| crystal | space group | system | functional | remark | result |
|---|---|---|---|---|---|
| gaseous NCl2 | - | name: nitrogen dichloride | binary-encounter-Bethe (BEB) theory on G0W0 levels//ωB97X-D3(BJ) | not checked against measurements | position of the maximum in the electron ionisation cross-section 74 eV |
| amorphous In-Zn-O with In:Zn = 2:1 | - | In atom (bonded to 5 O; to 6 O without the defect; 2.75 Å from the defect) at an O vacancy holding two H (charge 0; as two H on metals; the missing O was bonded to 4 In; nearest metals In at 2.1 Å, In at 2.3 Å, In at 2.4 Å, In at 2.8 Å and Zn at 3.7 Å) | LAK on r2SCAN geometries | such values missed their lab check, which had only other elements; a learned potential made the glass | ¹¹⁵In NMR quadrupolar coupling parameter C_Q -120 MHz |
| fluorine-passivated anatase TiO2(101), 5.2 terminal + 5.2 bridging F per nm² | - | Hf atom (bonded to 4 Cl, and to F of the surface) of intact adsorbed HfCl4, surface coverage 0.86 nm⁻² | r2SCAN on r2SCAN+rVV10 geometries | - | Bader atomic charge q(Hf) in the electronic ground state 2.37 e; Bader charge on Hf in the core-hole state, including the charge of the hole 2.39 e; number of electrons gained by the adsorbate on core-hole formation from Bader analysis, which overestimates the charge transfer 0.08 |
| Zn4SeS3 | P-43m, No. 215 | interstitial P, chemically ordered alloy | hybrid DFT (HSE06) | a lower state may be missing; a further charge may be stable; this method missed its lab check | highest stable charge state 3 e; lowest value of q among the stable charge states -1 e |
| substitutional Ga on the Ru site in amorphous Ru50Zr50 | - | average over sites | PBEsol on r2SCAN geometries | the same calculation in r2SCAN missed its lab check; a learned potential made the glass; some hops differ from the host atom's; sites were chosen for an easy hop of the host's atom | relative activation energy for vacancy hopping vs Ru (barrier difference less binding) 0.21 eV |
| titanium silicon carbide | P6_3/mmc, No. 194 | interstitial O, energetically preferred kick-out site, O on the C site with the C atom pushed off-lattice, O coordinated by 6 Ti | DFT (r2SCAN) | - | O Bader charge -1.42 e; QTAIM atomic basin volume of O 10.5 Å3 |
| monoclinic (P21/c) HfO2 with Sr on 6.25% of the cation sites and Ta on 12.5% of the cation sites | - | stress-free, one quasi-random Hf26Ta4Sr2O64 cell | r2SCAN+rVV10 | not checked against measurements | shortest pseudocubic lattice parameter 5.113 Å; intermediate pseudocubic lattice parameter 5.198 Å; longest pseudocubic lattice parameter 5.262 Å |
| the reaction Si2H6* + F* → SiH3SiH2* + HF* on Si/Ti-terminated C54-TiSi2(131) (axes a < b < c) | - | - | harmonic transition-state theory on RPBE//rev-vdW-DF2 | - | base-10 logarithm of the per-site forward rate constant in s⁻¹ at 200 °C and unit coverages -9.1; base-10 logarithm of the per-site forward rate constant in s⁻¹ at 300 °C and unit coverages -5.3; base-10 logarithm of the per-site forward rate constant in s⁻¹ at 400 °C and unit coverages -2.6 |
| AlN(10-10), with one NH2 on each top Al and one H on each top N | - | band of the N-H stretch of weakly hydrogen-bonded NH bonded to Al and Hf (one mode per cell) at the reacting site before the step N-H* + N-Hf(NH2)3* → (N)2Hf(NH2)2* + NH3 (earlier: HfCl4 binds at N-H and loses Cl as HCl, then NH3 replaces the grafted group's Cl with NH2, releasing HCl (three times)), 0.9 nm² cell | rev-vdW-DF2 | not checked against measurements | infrared intensity per cell for polarization perpendicular to the surface 2.9 km/mol |
| (100)-oriented Si0.5Ge0.5 with a 2×1 surface whose dimer atoms each carry one H | - | etch step (*Ge)(*GeH)(*Si)SiH + F2(g) → (*Ge)(*GeH)SiHF + *SiF (F2 breaking the Si-Si back bond), Si site, nearest neighbors before the step: H 1.49 Å, Si 2.36 Å, Ge 2.40 Å, Ge 2.45 Å, bond broken: 2.36 Å, cell area: 1.22 nm² | rev-vdW-DF2//r2SCAN+rVV10 | not checked against measurements; one random arrangement of the alloy | energy of the product state with respect to the non-interacting reactants -6.71 eV |
| an extra Zn atom in amorphous Cu50Ta50 | - | relaxed from the largest voids, mean over sites | PBEsol on r2SCAN geometries | not checked against measurements; a learned potential made the glass | formation energy in the Zn-rich limit (bulk Zn reference) 0.31 eV; saddle-point solution energy of the lowest-barrier hop vs. bulk Zn 1.17 eV |
| zinc-blende GaP | F-43m | Zr on Ga's site, charge -1, spin 1, about Td symmetry, nucleus: P with 4 Ga at 2.35 to 2.37 Å, 4.53 Å from the atom with the most spin, mean of 12 alike | r2SCAN on HSE06 geometries | - | integrated spin magnetization in the atom's Voronoi volume 0.009 electrons |
| NiAl | Pm-3m | Mn-O pair (Mn on Al's site and O off-centre on a vacant Ni site), CsCl type structure, 108-site supercell, 2.11 Å apart, on lattice sites 2.48 Å apart, sharing 3 host neighbours, O beside 3 Al and 1 Ni | DFT (r2SCAN) | - | Mn magnetic moment 3.83 μ_B; O magnetic moment 0.03 μ_B |
| zirconium silicate | I4_1/amd, No. 141 | substitutional P on the Si site next to substitutional P on the Si site, charge +1, spin 1/2, about Cs symmetry, nucleus: Zr with 8 O at 2.18 to 2.37 Å, with the most spin | PBEsol on HSE06 geometries | hardly checked against measurements for such a metal; this charge is never the stable one; much of the isotropic part may be the PAW potential's error; the isotropic part is numerically unsure by about 3 MHz; the orbital term is left out, and may be large; the isotropic part lacks core polarization | isotropic hyperfine parameter a for zirconium-91 91.2 MHz |
| SiCl4* → SiCl3* + Cl* on Ni(111) | - | - | harmonic transition-state theory on rev-vdW-DF2 | this method missed its lab check on barriers | log10(k_f/s⁻¹) at 200 °C 8.8; log10(k_f/s⁻¹) at 300 °C 9.4; log10(k_f/s⁻¹) at 400 °C 9.9; log10 of the reverse rate coefficient in s⁻¹ per surface site at 300 °C, for unit coverages of the reacting species -4.8; log10 of the reactive sticking coefficient at 300 °C -2.7 |
| Si(110) surface with all other sites capped by H | - | band of the symmetric B-Cl stretch of Cl bonded to B (mixed with the Si-B stretch of B bonded to two Cl and Si; the higher in wavenumber of 2 such; one mode per cell) at the reacting site after the step BCl3(g) → BCl2* + Cl* (at two bonded surface atoms (bare Si and bare Si)), slab model with a cell area of 1.3 nm² | DFT (PBEsol) | the product may have lower forms | ⟨d⟩ of the stretching bonds 1.748 Å |
| the reaction Ru(C6H6)(tmm)* → Ru(cyclo[CCHCHCHCHCH])(tmm)* + H* on Ru(0001) precovered with 10.1 O per nm² | - | 1.59 nm² cell, tmm: trimethylenemethane | rev-vdW-DF2 | - | d(C–H) at the transition state for the bond being cleaved 1.71 Å; imaginary frequency of the transition state (magnitude, rigid slab) 850 cm^-1; transition-state net Bader charge of the adsorbate 0.20 e; E_ZPE(TS) − E_ZPE(IS) -0.17 eV |
| (0001)-oriented α-Al2O3 with a bare surface | - | band of the rock of CH3 bonded to Si (mixed with the antisymmetric Si-C stretch of CH3 bonded to Si; the 3rd highest in wavenumber of 4 such; one mode per cell) at the reacting site after the step SiMe3Cl → SiMe3* + Cl*, slab model with a cell area of 1.4 nm² | DFT (PBEsol) | not checked against measurements; other bonds also changed, which the equation doesn't show; the product may have lower forms | infrared intensity per cell for polarization perpendicular to the surface 5.6 km/mol |
| product complex for the gas-phase abstraction reaction MoF6 + GeH3 → MoF5 + GeH3F | - | calculated as a doublet | r2SCAN-D4//ωB97X-D3(BJ) | not checked against measurements | enthalpy change from the free reactants at 298 K -177.2 kJ mol⁻¹ |
| gas-phase proton-transfer reaction Al(CH3O)(CH3)Cl + CH3OH → Al(CH3O)2Cl + CH4 | - | - | ωB97M-V//ωB97X-D3(BJ) | - | ΔH_r(T = 298 K) -120.3 kJ mol⁻¹; Gibbs free energy of reaction at 100 °C and 1 bar -107.4 kJ mol⁻¹; Gibbs free energy of reaction at 200 °C and 1 bar -103.4 kJ mol⁻¹; Gibbs free energy of reaction at 300 °C and 1 bar -99.2 kJ mol⁻¹; Gibbs free energy of reaction at 400 °C and 1 bar -95.0 kJ mol⁻¹ |
| pristine Pd(111) | - | surface Pd atom (bonded to 9 Pd, and to O of the adsorbate; level with the adsorbate-free surface's top heavy atom) beside intact adsorbed hexafluoroacetylacetone (enol), surface coverage 0.95 nm⁻² | r2SCAN+rVV10 | - | shortest Pd-Pd bond distance 2.70 Å; Pd-Pd bond length (max) 2.88 Å; surface–adsorbate Pd–O bond length 2.15 Å |
| alpha-quartz SiO2 | P3221 | Hf on Si's site next to Zr on Si's site, charge +1, spin 1/2, about C1 symmetry, nucleus: O with 1 Si at 1.62 Å and 1 Zr at 1.93 Å, 2.48 Å from the atom with the most spin | r2SCAN on HSE06 geometries | - | ¹⁷O quadrupolar coupling constant C_Q -2.32 MHz; integrated spin magnetization in the atom's Voronoi volume 0.085 electrons |
| bimolecular gas-phase abstraction step GeH3 + TaCl5 → GeH3Cl + TaCl4 | - | - | transition-state theory with Eckart tunneling on ωB97M-V//ωB97X-D3(BJ) | not checked against measurements; overstated, as the saddle lies below the reactants; strong spin-orbit coupling is left out | decadic logarithm of the reaction rate constant in cm³ per molecule per second at 100 °C in the high-pressure limit -11.1; decadic logarithm of the reaction rate constant in cm³ per molecule per second at 200 °C in the high-pressure limit -11.6; decadic logarithm of the reaction rate constant in cm³ per molecule per second at 300 °C in the high-pressure limit -12.0; decadic logarithm of the reaction rate constant in cm³ per molecule per second at 400 °C in the high-pressure limit -12.2 |
| bare Co(0001) | - | reaction AlCl3 → AlCl2* + Cl* (dissociative adsorption), 0.84 nm² cell | r2SCAN+rVV10 | the saddle covers only a later part of the step; the saddle may be that of another motion | d(Al–Cl) at the TS (bond cleaved) 3.10 Å; ν_i(TS), lower bound 27 cm^-1 |